Simulation summary

Compound  Case  Theory  Result
gaseous V(OMe)4  name: tetramethoxovanadium  ωB97M-V//ωB97X-D3(BJ)  V 3d character of the excess-electron orbital in the relaxed anion 71 %; O 2p character of the excess-electron orbital in the relaxed anion 23 %; rms radius of the added electron's orbital at the anion equilibrium geometry 1.3 angstrom
gaseous VO(OH)2  name: dihydroxooxovanadium  ωB97M-V//ωB97X-D3(BJ)  V 3d character of the excess-electron orbital in the relaxed anion 83 %; O 2p character of the excess-electron orbital in the relaxed anion 13 %; fraction of the relaxed anion's excess-electron orbital outside the occupied free-atom shells 4 %; rms radius of the added electron's orbital at the anion equilibrium geometry 1.1 angstrom